Calculated properties

[r²SCAN+rVV10] free-standing ZrO2 slab (parent phase: polar orthorhombic Pca21, orientation: (011), cation layers: 6), polar axis c, with 1 × (OH⁻ added on the positive face and H⁺ added on the negative face) per 38 Å² cell (remark: not checked against measurements): mean bond length in cation layer 1 (counted from the polarization's positive face) = 2.093 Å, mean bond length in cation layer 2 (counted from the polarization's positive face) = 2.142 Å, mean bond length in cation layer 3 (counted from the polarization's positive face) = 2.151 Å, mean bond length in cation layer 4 (counted from the polarization's positive face) = 2.147 Å, mean bond length in cation layer 5 (counted from the polarization's positive face) = 2.156 Å, mean bond length in cation layer 6 (counted from the polarization's positive face) = 2.095 Å